rhombohedral TiMo4 (space group R-3m, #166), tantalum-on-titanium substitution (Ta_Ti), 1 out of 7 / LDA (remark: doubtful: it includes the strain energy of another functional's geometry) / substitution energy 0.2 eV
tetragonal Ir3Ni4 (space group I4/mmm, #139), platinum-on-iridium substitution (Pt_Ir) (next to 8 Ir and 4 Ni), 1 out of 15 / r²SCAN / substitution energy 0.1 eV
SrTaNO2 (space group I4cm), La substituting for Sr, 1 in 8 / PBEsol / substitution energy -0.6 eV
Ca2Ir5B4 (space group Fmmm), Cu substituting for Ir (site 3 of 3), 1 in 15 / PET-OMat-S (machine-learned potential) / substitution energy 1.9 eV
orthorhombic Pd2Al (space group Pnma, #62), lithium-on-aluminum substitution (Li_Al), 1 out of 8 / HSE06 (remark: doubtful: it includes the strain energy of another functional's geometry) / substitution energy 1.4 eV
triclinic ordered MoS0.5Se0.75Te0.75 (space group P1, #1), antimony-on-tellurium substitution (Sb_Te) (site 2 of 3), 1 out of 6 / r2SCAN+D3(BJ) / substitution energy 1.2 eV
cubic GdAgCu4 (space group F-43m, #216), lithium-on-copper substitution (Li_Cu), 1 out of 16 / r²SCAN (remark: doubtful: it includes the strain energy of another functional's geometry) / substitution energy 0.2 eV
orthorhombic Ba2Zn4In3Sn (space group C222, #21), gallium-on-zinc substitution (Ga_Zn) (site 2 of 3), 1 out of 12 / HSE06 / substitution energy -0.3 eV
indium(III) nitride, niobium-on-indium substitution (Nb_In), 1 out of 18 / r2SCAN+D3(BJ)-ATM / substitution energy -1.3 eV
tetragonal Zr2Cu2Zn (space group P4/mbm, #127), lithium-on-zinc substitution (Li_Zn), 1 out of 6 / HSE06 / substitution energy 1.1 eV
tetragonal Ta2CrB2 (space group P4/mbm, #127), gallium-on-boron substitution (Ga_B), 1 out of 12 / r2SCAN+rVV10 / substitution energy 2.9 eV
trigonal NbMo3Se4Te4 (space group P3m1, #156), vanadium-on-molybdenum substitution (next to 6 Se), 1 out of 9 / rVV10 / substitution energy -0.1 eV